Computed values

SnSiO4 (Cmmm) (+1% biaxial strain in the (010) plane, other dimensions held) was studied in DFT-PBEsol, where its energy relative to the unstrained cell equals 4.167 meV/atom and its mean in-plane stress, positive in tension equals 6.993 GPa.
Within MEAM (force field), CoCu (P63/mmc, no. 194) (under uniaxial strain of +1.6% in the [1-100] direction) is found to have an energy relative to the unstrained cell of 1.696 meV/atom and a uniaxial stress, positive in tension of 2.924 GPa.
Pb2SnSeTe2 (Imm2, no. 44) (ε_biax = +1.6% in the (010) plane, all other strains zero) was studied in CHGNet 0.3.0 (machine-learned potential), where its energy relative to the unstrained cell equals 3.139 meV/atom and its mean in-plane stress, positive in tension equals 0.933 GPa.
Within PET-OMAD-S (machine-learned potential), ordered Si0.125Ge0.875 (P-43m, no. 215) ((111) biaxial strain, ε = +1.6%) is found to have an energy relative to the unstrained cell of 5.340 meV/atom and a mean in-plane stress, positive in tension of 2.314 GPa.